1. Ca₂MgAu (P4/mmm), (110) surface, 7.6 Å film: hybrid DFT (HSE06) (remark: doubtful: it includes the strain energy of another functional's geometry) γ_surf 0.60 J/m^2
2. NiCuZnAl (F-43m), (110) surface, 8.2 Å film: DFT (LDA) (remark: doubtful: it includes the strain energy of another functional's geometry) γ_surf 1.97 J/m^2
3. VW₈ (I4/mmm), (110) surface, 13.3 Å film: PET-OMat-S (machine-learned potential) γ_surf 3.19 J/m^2
4. TiAl12 (Im-3), (001) surface, 7.6 Å film: PET-OMat-S (machine-learned potential) γ_surf 1.03 J/m^2
5. Nb₄Ru₅Ni (C2/m), (110) surface, 8.0 Å film: DFT-PBEsol γ_surf 2.90 J/m^2
6. OsSbTe (P2₁/c), (110) surface, 8.9 Å film: DFT (r2SCAN) γ_surf 1.51 J/m^2
7. Sb3Te2 (R-3m), (11-20) surface, 10.5 Å film: DFT-PBEsol γ_surf 0.46 J/m^2
8. Au₂Al (I4₁/amd), (001) surface, 5.7 Å film: PET-OMAD-S (machine-learned potential) γ_surf 0.74 J/m^2
9. HfB (Cmcm), (001) surface, 6.4 Å film: optB86b-vdW (remark: doubtful: it includes the strain energy of another functional's geometry) γ_surf 3.04 J/m^2
10. GdFeC2 (Amm2), (010) surface, 13.5 Å film: MACE-MPA-0 (machine-learned potential) γ_surf 2.35 J/m^2
11. Ba4SbTe2Br (I4/mmm), (100) surface, 3.4 Å film: DFT (r2SCAN) γ_surf 0.36 J/m^2
12. MgLaZnIn2 (I-4m2), (100) surface, 9.0 Å film: HISS (remark: doubtful: it includes the strain energy of another functional's geometry) γ_surf 1.05 J/m^2
13. Ag₂CdSiS₃Te (Cm), (010) surface, 15.7 Å film: hybrid DFT (HSE06) γ_surf 0.28 J/m^2
14. Ba₂ZnIn (Fm-3m), (110) surface, 8.7 Å film: AM05 (remark: doubtful: it includes the strain energy of another functional's geometry) γ_surf 0.60 J/m^2
15. HgZnSeTe (P3m1), (11-20) surface, 6.4 Å film: SevenNet-0 (machine-learned potential) γ_surf 0.11 J/m^2
16. AcLaS₄ (Cm), (010) surface, 7.7 Å film: SCAN (remark: doubtful: it includes the strain energy of another functional's geometry) γ_surf 0.66 J/m^2
17. Ti₂InGa (P4/mmm), (110) surface, 6.1 Å film: r²SCAN+D3(BJ) γ_surf 1.82 J/m^2
18. thortveitite-type Ca₂As₂O₇, (110) surface, 16.6 Å film: PBEsol+D3(BJ) (remark: doubtful: it includes the strain energy of another functional's geometry) γ_surf 0.82 J/m^2
19. ScAlO₃ perovskite, (100) surface, 5.2 Å film: mBEEF (remark: doubtful: it includes the strain energy of another functional's geometry) γ_surf 1.60 J/m^2
20. Hf₃Se₄ (C2/m), (001) surface, 11.8 Å film: DFT (r2SCAN) γ_surf 1.33 J/m^2
21. Pb₃ZnSTe₃ (Amm2), (010) surface, 11.8 Å film: DFT-PBEsol γ_surf 0.29 J/m^2
22. Ba₂TaN₃ (C2/c), (001) surface, 6.6 Å film: rev-vdW-DF2 (remark: doubtful: it includes the strain energy of another functional's geometry) γ_surf 0.87 J/m^2
23. In₅N₂AsSb₂ (Cm), (010) surface, 8.0 Å film: N12 (remark: doubtful: it includes the strain energy of another functional's geometry) γ_surf 0.30 J/m^2
24. SrRu₂Ge₂ (Fddd), (001) surface, 9.7 Å film: rMS-RPBEl (remark: doubtful: it includes the strain energy of another functional's geometry) γ_surf 2.06 J/m^2